| compound | functional | computed largest energy gap near the Fermi level [eV] | computed E_gap (HOMO-LUMO) [eV] | measured |
|---|---|---|---|---|
| anti-ReO3 tricopper nitride | r2SCAN0 | 1.707 | 1.707 | optical gap = 1.92 eV (anti-ReO3, UV-vis absorption) |